Calculated properties

PBEsol on HSE06 geometries gives a complex of a B-for-Si substitution and a B-for-Si substitution (B_Si–B_Si) in 4H-silicon carbide (4H polytype, charge -1, spin 1/2, on the hexagonal site of Si and the hexagonal site of Si, about C1 symmetry, nucleus: C with 4 Si at 1.88 to 1.89 Å, 2.95 Å from the atom with the most spin) an isotropic ¹³C hyperfine coupling a of 9.22 MHz, an axial ¹³C hyperfine coupling b (A∥ = a + 2b) of 3.72 MHz and a net spin on the atom (in its Voronoi cell) of 0.035 electrons.